formula  symmetry  method  result
RbPbAlTe3  Cmcm  r2SCAN+rVV10  Te 5s orbital occupancy per atom 1.7; tellurium 5s band centre (filled states only, valence band top at zero) -10.78 eV; Te 5p orbital occupancy per atom 4.6; tellurium 5p band centre (filled states only, valence band top at zero) -2.15 eV
CsHg3Cl7  C2/m  r2SCAN+rVV10  Cs 5p orbital occupancy per atom 6.0; cesium 5p band centre (filled states only, valence band top at zero) -6.14 eV; Hg 5d orbital occupancy per atom 9.9; mercury 5d band centre (filled states only, valence band top at zero) -5.42 eV; Cl 3p orbital occupancy per atom 5.6; chlorine 3p band centre (filled states only, valence band top at zero) -1.66 eV
Ba3Cu2As4  C2/m  r2SCAN+rVV10  Ba 5p orbital occupancy per atom 6.0; occupied Ba 5p band center relative to the Fermi level -13.69 eV; Cu 3d orbital occupancy per atom 9.8; occupied Cu 3d band center relative to the Fermi level -3.20 eV; As 4s orbital occupancy per atom 1.8; occupied As 4s band center relative to the Fermi level -10.75 eV
Tl₂AlF₅  No. 63  DFT (r2SCAN)  F 2p orbital occupancy per atom 5.7; fluorine 2p band centre (filled states only, valence band top at zero) -2.92 eV